DFT results

hydrogenated amorphous silicon carbonitride (SiCN:H) with 39% H (modelled as Si36N22C28H54), reaction Si-CH3 + H2 → Si-H + CH4 of one molecule with one Si-CH3 bond, at one 1.86 Å bond picked for a low transition state, with the attacked Si bonded to 3 N and 1 C, and the leaving C to 3 H and 1 Si at angles of 109°, 112° and 113° to the bond; rev-vdW-DF2 on r²SCAN+rVV10 geometries (remark: not checked against measurements; the glass is a bond-switching model); E(pre-reaction complex) − E(empty glass) − E(free molecule): -0.13 eV
(Mg, Ge)-codoped w-AlN with Mg on 8.33% and Ge on 8.33% of cation sites, cell and ions relaxed to zero stress, single Al<sub>40</sub>Mg<sub>4</sub>Ge<sub>4</sub>N<sub>48</sub> SQS cell; r²SCAN+rVV10; static k value perpendicular to the c-axis at fixed strain: 8.00; κ<sub>33</sub> (static, fixed strain): 9.37
the gas-phase reaction Bi(OiPr)3 → Bi(OH)(OiPr)2 + propene; CCSD(T)//PBE0-D3(BJ) (remark: not checked against measurements); molar enthalpy of reaction, Δ_rH_m, at 298 K: 61.6 kJ/mol
gaseous WI3, name: tungsten triiodide; ωB97M-V//ωB97X-D3(BJ); W 5d weight in the hole orbital created by vertical ionization: 67 %; I 5p weight in the hole orbital created by vertical ionization: 31 %; rms radius of the orbital vacated by ionization without geometry relaxation: 1.9 angstrom